Computed values

Task: estimate the r²SCAN result for a Zn atom (bonded to 5 O; 3.85 Å from the defect) at an O vacancy (charge 0; the missing O was bonded to 3 In and 1 Ga; nearest metals Ga at 1.4 Å, In at 1.9 Å, In at 2.2 Å, In at 2.6 Å and Ga at 3.4 Å) in InGaZnO4 with an amorphous structure (remark: such values missed their lab check; a learned potential made the glass).
Answer: quadrupole coupling C_Q of ⁶⁷Zn -6.8 MHz and field-gradient asymmetry η 0.52